AgGaSe2O8 (space group C2/m, no. 12), +1.2% uniaxial strain along [001] by HSE12s => computed Eg^dir 3.857 eV
NbRuCo4 (space group F-43m, no. 216) by LDA => DOS within ~0.2 eV of EF 1.658 states/eV per atom, spin polarization near EF -35.74 %, highest spin moment of any atom 0.775 μB